A Mg-for-Li substitution in tetragonal LiGeBO4 (space group I-4) (in the growth that favours it most) was studied in r²SCAN with HSE06 band edges, where its charge-state +1 formation energy (E_F at the VB maximum) equals -3.18 eV, its charge-state 0 formation energy (E_F at the VB maximum) equals 2.79 eV and its charge-state -1 formation energy (E_F at the VB maximum) equals 7.39 eV.